## FeSi2 (P4/mmm)
DFT (LDA) results
density of states N(E) averaged over approximately E_F ± 0.2 eV: 0.395 states/eV per atom
average v_F: 2.324 10⁵ m/s

## FeRh4AuGa2 (P4/mmm), +1.5% biaxial strain in the (001) plane
DFT (PBEsol) results
density of states N(E) averaged over approximately E_F ± 0.2 eV: 0.668 states/eV per atom
near-E_F spin polarization: -14.10 %
maximum local spin moment: 3.108 μB
E_MCA (positive: easy axis, negative: easy plane): 0.066 meV/atom
MAE per unit volume (positive for easy-axis anisotropy): 0.764 MJ/m³
μ_orb of the most magnetic element: 0.061 μB

## MgAuSb (F-43m), +2% biaxial strain in the (001) plane, other dimensions held
HSEsol results
density of states N(E) averaged over approximately E_F ± 0.2 eV: 0.110 states/eV per atom
ΔE vs. the undeformed cell: 9.377 meV/atom
average in-plane stress (σ_xx + σ_yy)/2 (tensile > 0): 3.282 GPa

## VMoPtNi (Pmmm)
WC results
density of states N(E) averaged over approximately E_F ± 0.2 eV: 0.922 states/eV per atom
average v_F: 3.190 10⁵ m/s

## WNi4 (I4/m)
hybrid DFT (HSE06) results
density of states N(E) averaged over approximately E_F ± 0.2 eV: 0.517 states/eV per atom

## WInO4 (Cmmm), -2% uniaxial strain along [010]
DFT (r2SCAN) results
remark: doubtful: the average over energy may be far from the value at the Fermi level itself, and can even change the other way
density of states N(E) averaged over approximately E_F ± 0.2 eV: 0.210 states/eV per atom

## Ag4Bi (C2/m), on the lattice of Ag4Sn
r2SCAN+SOC results
density of states N(E) averaged over approximately E_F ± 0.2 eV: 0.232 states/eV per atom

## Zn6N (P-31m), on the lattice of Cr6N
TM results
density of states N(E) averaged over approximately E_F ± 0.2 eV: 0.452 states/eV per atom

## Mn3Fe3Ga2 (Pmmm)
r2SCAN-L results
density of states N(E) averaged over approximately E_F ± 0.2 eV: 0.760 states/eV per atom
near-E_F spin polarization: 4.10 %
maximum local spin moment: 2.280 μB

## Ir3Ge (Pm-3m), on the lattice of Ni3Ge
MS-B86bl results
density of states N(E) averaged over approximately E_F ± 0.2 eV: 0.717 states/eV per atom
average v_F: 3.698 10⁵ m/s

## NbW2S3Te3 (Cm), +1.2% biaxial strain in the (100) plane
HSE06+D3(BJ) results
density of states N(E) averaged over approximately E_F ± 0.2 eV: 0.267 states/eV per atom

## ScAuAg (P4/mmm)
DFT (PBEsol) results
density of states N(E) averaged over approximately E_F ± 0.2 eV: 0.392 states/eV per atom
modulus of rigidity (Hill average): 44.44 GPa
Hill Young's modulus E_H: 118.8 GPa
elastic modulus C11: 142.4 GPa
elastic modulus C12: 119.8 GPa
elastic modulus C13: 89.28 GPa

## Sc4ZrFe5 (P4/mmm), at 6 GPa
r2SCAN+rVV10 results
remark: doubtful
density of states N(E) averaged over approximately E_F ± 0.2 eV: 1.104 states/eV per atom
near-E_F spin polarization: -53.95 %
maximum local spin moment: 2.421 μB

## KTmS2 (R-3m)
LDA (VWN) results
density of states N(E) averaged over approximately E_F ± 0.2 eV: 3.384 states/eV per atom
average v_F: 0.401 10⁵ m/s
near-E_F spin polarization: -94.69 %
maximum local spin moment: 1.636 μB

## Mn3AlB4 (Pmmm)
r2SCAN+rVV10 results
density of states N(E) averaged over approximately E_F ± 0.2 eV: 0.539 states/eV per atom
near-E_F spin polarization: -51.23 %
maximum local spin moment: 2.457 μB

## ordered Zr0.5Ti0.5Se2 (P2/m), -2% biaxial strain in the (001) plane
r2SCAN+D3(BJ) results
density of states N(E) averaged over approximately E_F ± 0.2 eV: 0.117 states/eV per atom
ΔE vs. the undeformed cell: 5.370 meV/atom
average in-plane stress (σ_xx + σ_yy)/2 (tensile > 0): -1.852 GPa